Compound & Symmetry & System & Method & Result \\
\hline
BiScS3 (bismuth scandium sulfide) & R3c, No. 161 & (11-20) surface plane, slab: large & the study of adsorption in HSE06 (starting from r2SCAN+rVV10's structures) & adsorption energy of H2O by HSE06 -1.17 eV \\
CaAgAsO4 & Cmcm & (010) surface & the study of adsorption in HSE06 (starting from r2SCAN's structures) & adsorption energy of H2O by HSE06 -1.01 eV; adsorption energy of NH3 by HSE06 -0.89 eV; adsorption energy of H2O less that of NH3 by HSE06 -0.12 eV \\
ordered Mg0.25Zn0.75O & Cm, No. 8 & (010) surface plane & the study of adsorption in HSE06 (starting from r2SCAN's structures) & adsorption energy of H2O by HSE06 -1.41 eV \\
HfGeO4 & I41/a & (001) surface & the study of adsorption in HSE06 (starting from r2SCAN's structures) & adsorption energy of H2O by HSE06 -0.83 eV; adsorption energy of NH3 by HSE06 -0.92 eV; adsorption energy of H2O less that of NH3 by HSE06 0.09 eV \\
MgPt3O6 (magnesium platinum oxide) & Cmmm, No. 65 & (021) surface plane & the study of adsorption in HSE06 (starting from r2SCAN's structures) & adsorption energy of H2O by HSE06 -1.16 eV \\
Ba3V2O8 & R-3m & (0001) surface & the study of adsorption in HSE06 (starting from r2SCAN's structures) & adsorption energy of H2O by HSE06 -0.69 eV \\